[r2SCAN+rVV10] pristine Si(100) in the p(2×2) asymmetric-dimer structure, band of the rock of CH3 bonded to N (mixed with the antisymmetric N-C stretch of CH3 bonded to N; the 3rd highest in wavenumber of 3 such; 2 modes per cell) at the reacting site after the step HfCp(NMe2)3 → Hf(C5H5)(NMe2)2* + NMe2*, 1.2 nm² per periodic cell (remark: not checked against measurements; the product may have lower forms): surface-normal component of the infrared intensity per cell = 2.9 km/mol
[r2SCAN+rVV10] (101) surface of α-cristobalite SiO2 with 4.9 Q³ silanols/nm², band of the O-H stretch of hydrogen-bonded OH bonded to Si (one mode per cell) at the reacting site before the step O-Ru(C5H5)* + H2O + H2O → O-Ru(OH)* + CpH + H2O (earlier: RuCp2 binds at O-H and loses Cp as CpH), 1.6 nm² per periodic cell (remark: not checked against measurements): surface-normal component of the infrared intensity per cell = 19 km/mol
[PBEsol] a-InGaZnO4 terminated by OH at an areal density of 6.9 nm⁻², band of the Si-O stretch of O bonded to Ga and Si (mixed with the Ga-O stretch of O bonded to Ga and Si; one mode per cell) at the reacting site before the step O-H* + O-SiMe2(NMe2)* → (O)2SiMe2* + HNMe2 (earlier: SiMe2(NMe2)2 binds at O-H and loses NMe2 as HNMe2), 1.2 nm² per periodic cell (remark: not checked against measurements; one small patch, and a learned potential made the glass): surface-normal component of the infrared intensity per cell = 59 km/mol
[rev-vdW-DF2] NH2/NH-terminated β-Si3N4(0001) (6.0 NH2 nm⁻², 6.0 NH nm⁻²), band of the N-H stretch of weakly hydrogen-bonded NH2 bonded to Hf and Si (the higher in wavenumber of 2 such; one mode per cell) at the reacting site after the step N-H* + HfBr4 → N-HfBr3* + HBr, 1.5 nm² per periodic cell (remark: not checked against measurements; the product may have lower forms): surface-normal component of the infrared intensity per cell = 5.3 km/mol